Calculated properties

## reaction of RuO(NH2)F3 with NH3 to form RuO(NH2)2F2 and HF in the gas phase
transition-state theory with Eckart tunneling on r²SCAN-D4//ωB97X-D3(BJ) results
remark: the same calculation in ωB97M-V missed its lab check on rates; overstated, as the saddle lies below the reactants
log10 k_HPL at 100 °C (k in cm³/molecule/s): -10.6
log10 k_HPL at 200 °C (k in cm³/molecule/s): -11.3
log10 k_HPL at 300 °C (k in cm³/molecule/s): -11.7
log10 k_HPL at 400 °C (k in cm³/molecule/s): -12.0

## reaction Zr(CH3)2(Cp)* → Zr(CH3)(Cp)* + CH3* on Al-terminated D023-ZrAl3(110)
optB88-vdW//rev-vdW-DF2 results
remark: this method puts whole depositions too far uphill
ΔrE for separately adsorbed species: -0.40 eV

## O vacancy plus H close to the interface between Al2SiO5 and the (0001) face of GaN, interface 1 between GaN (Ga face, (0001)) and amorphous Al2SiO5, 0.8 Å into the Al2SiO5
HSE06 results
remark: one site in one model; the passivant doesn't stay bonded at the defect; this method missed its lab check
A_iso(69Ga) of the atom with the highest spin population, q = +2: 2259.0 MHz

## SiO2(101)-supported Mg_5 (α-cristobalite phase, 2.4 –OSiMe3 and 2.4 –OH per nm² of surface), most stable three-dimensional or standing geometry
r²SCAN+rVV10 results
remark: may include a change of the surface itself; an atom lies within the surface
shortest Mg-Mg bond length in the cluster: 2.98 Å
shortest bond length to surface O: 2.16 Å
Q_Bader of the cluster: 0.39 e
Hirshfeld net spin population N↑ − N↓ of the cluster: 0.1 μB
metal–support adhesion energy of the whole cluster, with the free cluster held in its adsorbed shape (positive if bound): 0.76 eV

## hydroxylated rutile SnO2(110), with 4.7 terminal OH and 4.7 bridging OH per nm², etch step *Sn + *OH + HF(g) + HF(g) → *Sn-F + HF(g) + H2O(g) (HF turning OH into H2O, with a second HF as the proton's relay), 1.29 nm² surface cell
RPBE//r²SCAN+rVV10 results
remark: not checked against measurements; sensitive to the slab's thickness
coadsorption energy E_coads of both reactant molecules (negative = bound): -0.63 eV
ΔE (separated reactants → separated products): -0.31 eV
energy change on forming the adsorbed products from the separated reactants: -0.83 eV
ΔE_des for removal of both gas-phase products: 0.52 eV

## short-circuited ZrN(111)/Al0.75Y0.25N(0001)/ZrN(111) capacitor with a wurtzite film and N-terminated electrodes, N = 8 cation planes, ordered alloy, minority cation in zigzag chains, rock-salt ZrN strained to the film, single domain, planes counted from the interface the polarization is directed away from
r²SCAN+rVV10 results
remark: not checked against measurements; an electrode reconstructed; an interface reacted
local density of states at the Fermi energy in cation plane 7: 0.00085 per eV per cation
local density of states at the Fermi energy in cation plane 8: 0.0055 per eV per cation

## thermal ALD of MoSi2 on Si-terminated hexagonal MoSi2(10-11) from Mo((CH3)3CN)2(N(CH3)2)2, then SiH4, then H2, doses: 10 Pa for 2 s then 100 Pa for 10 s then 100 Pa for 10 s, with 5 s purges
a mean-field microkinetic model on RPBE//rev-vdW-DF2 (worse than guessing on published processes) results
remark: this model missed its lab check; growth from the precursor alone may be false; the model has no sink for the precursor's carbon, so any that stays limits growth; saturation is unsure, as dense layers rebuild the surface; no growth of MoSi2; that may be false, as this functional puts deposition too far uphill
net growth per cycle of molybdenum at a deposition temperature of 100 °C: 0.00 atoms/nm²
net growth per cycle of silicon at a deposition temperature of 100 °C: 0.00 atoms/nm²
net growth per cycle of molybdenum at a deposition temperature of 200 °C: 0.00 atoms/nm²
net growth per cycle of silicon at a deposition temperature of 200 °C: 0.00 atoms/nm²
net growth per cycle of molybdenum at a deposition temperature of 300 °C: 0.00 atoms/nm²
net growth per cycle of silicon at a deposition temperature of 300 °C: 0.00 atoms/nm²

## antimony adatom on platinum (111)
transition-state theory on r²SCAN+rVV10 results
remark: this method missed its lab check on barriers; the program warned about an electronic state
single-path hopping rate in the most favourable direction at 25 °C: 3.3e+07 s⁻¹
single-path hopping rate in the most favourable direction at 100 °C: 3.1e+08 s⁻¹
single-path hopping rate in the most favourable direction at 250 °C: 4.1e+09 s⁻¹
single-path hopping rate in the most favourable direction at 400 °C: 1.7e+10 s⁻¹

## HfC [No. 225], substitutional Mg impurity at the Hf site (Mg_Hf)
PBEsol on r²SCAN geometries results
remark: not checked against measurements
solution energy of Mg relative to bulk Mg and bulk Hf: 4.75 eV

## the reaction Hf(NH2)Cl2* → Hf(NH)Cl2* + H* on Hf/N-terminated HfN(100)
RPBE//rev-vdW-DF2 results
remark: this method puts whole depositions too far uphill
ΔrE for separately adsorbed species: -0.44 eV

## the aqueous cleavage of the Si-C bond of SiF3-C2H5 (a cluster model of a low-k film, as made or after a plasma) by HF2⁻, 3 further explicit waters, etchant at 1 mol/L, associative path
ωB97M-V/C-PCM//B3LYP-D4 results
remark: this method missed its lab check
free energy of the pre-reaction complex with respect to the isolated reactants at 25 °C: 32.9 kJ/mol
activation free energy from the separated reactants to the first transition state (Si–F bond formation) at 25 °C: 37.6 kJ/mol
free energy of intermediate 1 (adduct) at 25 °C with respect to the separated reactants: 11.0 kJ/mol
free energy of the second transition state (Si–F bond formation and hydrogen transfer) with respect to the isolated reactants at 25 °C: 41.9 kJ/mol
ΔG of the second intermediate vs. separated reactants (adduct, 25 °C): 46.3 kJ/mol
Gibbs energy of the third transition state relative to the separated reactants (Si-C breaking and H transfer, 25 °C): 116.9 kJ/mol

## ScAl [No. 221], V_Sc–B complex, B adjacent to 4 Al and 3 Sc
r²SCAN results
remark: not checked against measurements; a site further from the vacancy may bind it more
binding energy Eb between the vacancy and the B interstitial (zero-point vibrations omitted, positive if binding is favourable): -0.44 eV
ZPE-corrected binding energy of interstitial boron to the vacancy (positive for attraction): -0.38 eV

## CoSi2 [No. 225], substitutional Zn impurity at the Si site (Zn_Si)
r²SCAN results
remark: not checked against measurements
solution energy of Zn relative to bulk Zn and bulk Si: 1.35 eV

## pristine Si(100) in the p(2×2) buckled-dimer reconstruction after an uptake of 5.1 Br atoms nm⁻², recoil ejection of Br from the surface, Br recoil perpendicular to and away from the surface, outermost site, 1 Br–Si surface bond, cell area 1.18 nm², 0 K
r²SCAN results
remark: Bader's method divides the host's own bonds unreliably
average Bader charge on the bonded Si neighbours prior to recoil: 0.66 e

## FE Hf0.5Zr0.5O2(111) (Pca2_1) between (111)-oriented iridium plates with no voltage across them, 6 cation planes thick, ordered alloy, fcc Ir strained to fit the film, abrupt single-domain model, polarization counted from cubic fluorite, with 1/2 O removed for each outermost cation at its top interface
RPBE on r²SCAN+rVV10 geometries results
remark: not checked against measurements
difference in electron barrier height averaged over both contacts (upward minus downward polarisation): -0.09 eV
areal energy difference ΔE/A (polarised up minus polarised down): -0.07 J/m²

## initially bare 4H-SiC(11-20), after adsorbing 7.5 HBr per nm², removal of one surface atom as SiBr4(g), 1.07 nm² cell
r²SCAN+rVV10 results
remark: not checked against measurements; an upper bound
energy cost of removal at the easiest site found, with any ligands abstracted from the surface: 8.74 eV